First-principles data

Calculations on a Pca2_1 HfO₂ (101) slab in vacuum (4 cation layers) (uncapped clean surfaces, c-axis polar) with r²SCAN+rVV10 (remark: not checked against measurements) yield a mean bond length of O bound to 2 cations (at the polarization's negative face) of 1.99 Å, a mean Bader charge of O bound to 2 cations (at the polarization's negative face) of -1.25 e, a mean bond length of O bound to 3 cations (at the polarization's negative face) of 2.11 Å and a mean Bader charge of O bound to 3 cations (at the polarization's negative face) of -1.30 e.
Calculations on a free-standing (011) film of 8 cation layers cut from polar orthorhombic (Pca21) ZrO2 (polar axis c, with 1 × (F⁻ added on the positive face and H⁺ added on the negative face) per 38 Å² cell) with r²SCAN+rVV10 (remark: not checked against measurements) yield a mean bond length of O bound to 2 cations (at the polarization's negative face) of 2.07 Å, a mean Bader charge of O bound to 2 cations (at the polarization's negative face) of -1.31 e, a mean bond length of O bound to 3 cations (at the polarization's negative face) of 2.13 Å, a mean Bader charge of O bound to 3 cations (at the polarization's negative face) of -1.32 e, a mean bond length of OH bound to 2 cations (at the polarization's negative face) of 2.22 Å and a mean Bader charge of OH bound to 2 cations (at the polarization's negative face) of -0.72 e.